compound	space group	system	functional	remark	result
GeNi2SiTi2	#11	at 8 GPa	DFT-LDA	doubtful: the average over energy may be far from the value at the Fermi level itself, and can even change the other way	density of states within about 0.4 eV of the Fermi level 0.523 states/eV per atom
Ag2Si2U	#139	-	v2-sregTM	-	density of states within about 0.4 eV of the Fermi level 0.980 states/eV per atom; largest spin moment on one atom 2.391 μB
In3Pd4Sn3	#13	-	N12	-	density of states within about 0.4 eV of the Fermi level 0.391 states/eV per atom
TaNb3As4Se4	C2	at 5 GPa	HSE06 hybrid DFT	-	density of states within about 0.4 eV of the Fermi level 0.397 states/eV per atom